{"compound": "Nb2Ta2C3", "space_group": "C2/m", "method": "DFT-r2SCAN", "bulk modulus [GPa]": 267}
{"compound": "Co2Mn3SiO10(OH)2", "space_group": "Pm", "method": "r2SCAN+rVV10", "net magnetic moment [μB per atom]": 0.00}
{"compound": "MnZrAs2", "space_group": "P-3m1", "system": "(0001) facet", "method": "DFT-r2SCAN", "surface energy [J/m²]": 0.51}
{"compound": "In3Li", "space_group": "Pnma", "system": "(100) facet", "method": "DFT-r2SCAN", "surface energy [J/m²]": 0.34}
{"compound": "Pt2YCa", "space_group": "Cmcm", "method": "the RPA on formation and cohesion (on r2SCAN's orbitals)", "formation energy by the RPA [eV per atom]": -1.07, "cohesive energy by the RPA [eV per atom]": 5.31}
{"compound": "CuCo2Ge3", "space_group": "P212121", "method": "DFT-r2SCAN", "net magnetic moment [μB per atom]": 0.14}
{"compound": "IrNi3O6", "space_group": "R3", "method": "DFT-r2SCAN", "formation energy [eV per atom]": -1.04}
{"compound": "V2O3", "space_group": "Ibca", "method": "r2SCAN+U", "shear modulus [GPa]": 87, "Young's modulus [GPa]": 230, "expt.": "V2O3 (α-Al2O3 type (trigonal), R-3c): shear modulus = 81.2 GPa (single crystal, 298 K, Hill average, ultrasonic pulse)"}
{"compound": "PoO2", "space_group": "Fm-3m", "method": "DFT-r2SCAN", "formation energy [eV per atom]": -1.02, "expt.": "formation enthalpy = -252 kJ/mol (cubic, 298.15 K)"}
{"compound": "Ni4NaO8", "space_group": "C2/m", "system": "(20-3) facet", "method": "DFT-r2SCAN", "surface energy [J/m²]": 0.94}
{"compound": "Pd5CoTe4", "space_group": "I222", "method": "DFT-r2SCAN", "bulk modulus [GPa]": 102}
{"compound": "PdGeSb2S6", "space_group": "C2", "method": "r2SCAN+rVV10", "formation energy [eV per atom]": -0.26}
{"compound": "Nb2TaNaN4", "space_group": "Pmma", "system": "(001) facet", "method": "DFT-r2SCAN", "surface energy [J/m²]": 1.70}
{"compound": "AuBiTeSe", "space_group": "Cm", "method": "r2SCAN+rVV10", "formation energy [eV per atom]": -0.11}
{"compound": "ZrSc2MgO6", "space_group": "R3", "method": "DFT-r2SCAN", "density [g/cm³]": 4.30, "energy above competing phases [meV/atom]": 52, "cohesive energy [eV/atom]": 6.84}
{"compound": "Fe6ReB3", "space_group": "P63mc", "method": "DFT-r2SCAN", "theoretical band gap [eV]": 0.00}
{"compound": "MnBi2O4", "space_group": "P21/c", "method": "DFT-r2SCAN", "largest atomic moment [μB]": 4.13, "magnetisation [T]": 0.00, "lead of parallel spins over the best other order [meV per magnetic atom]": -40}
{"compound": "Al4CuRh3", "space_group": "P4/mmm", "system": "(001) facet", "method": "DFT-r2SCAN", "work function [eV]": 4.75}
{"compound": "bonattite (CuSO4·3H2O)", "method": "DFT-r2SCAN", "formation energy [eV per atom]": -1.14, "expt.": "formation enthalpy = -1684 kJ/mol for CuSO4(H2O)3, or -1.164 eV/atom (298.15 K)"}
{"compound": "AlCu3P2", "space_group": "I-42d", "method": "r2SCAN+rVV10", "density [g/cm³]": 5.47, "energy above competing phases [meV/atom]": 110, "cohesive energy [eV/atom]": 4.06}
{"compound": "ZnGaAlO4", "space_group": "P4122", "method": "DFT-r2SCAN", "formation energy [eV per atom]": -2.41}
{"compound": "Rh4Fe3", "space_group": "R-3", "method": "DFT-r2SCAN", "bulk modulus [GPa]": 218}
{"compound": "Rh4FeCu3O9", "space_group": "P-6m2", "method": "r2SCAN+U+rVV10, by a search for non-collinear orders", "net moment with spins free to turn [μB per formula unit]": 0.00}
{"compound": "Ta3InN6", "space_group": "Pbcm", "method": "DFT-r2SCAN", "density [g/cm³]": 9.81, "energy above competing phases [meV/atom]": 285, "cohesive energy [eV/atom]": 6.25, "states at Fermi level [per eV per atom]": 0.12}
{"compound": "IrInFeS5", "space_group": "Cc", "method": "r2SCAN+rVV10", "theoretical least direct gap [eV]": 0.69}
{"compound": "Mg2RuO4", "space_group": "Imma", "method": "DFT-r2SCAN", "density [g/cm³]": 4.63, "cohesive energy [eV/atom]": 5.19}
{"compound": "Cu2Li2O3", "space_group": "P-1", "method": "DFT-r2SCAN", "formation energy [eV per atom]": -1.30}
{"compound": "ZnWN2", "space_group": "P63mc", "method": "DFT-r2SCAN", "shear modulus [GPa]": 133, "Young's modulus [GPa]": 343}
{"compound": "Sc4BN5", "space_group": "P21/c", "method": "DFT-r2SCAN", "volume [Å³ per atom]": 10.8}
{"compound": "Fr2SbH", "space_group": "I4mm", "method": "DFT-HSE06", "theoretical least direct gap [eV]": 1.81}
{"compound": "Ca2CuIn", "space_group": "Pmmn", "method": "DFT-r2SCAN", "volume [Å³ per atom]": 27.3}
{"compound": "In2Cu3Sb4", "space_group": "P-42m", "method": "r2SCAN+rVV10", "density [g/cm³]": 6.38, "energy above competing phases [meV/atom]": 227, "cohesive energy [eV/atom]": 3.07, "states at Fermi level [per eV per atom]": 0.40}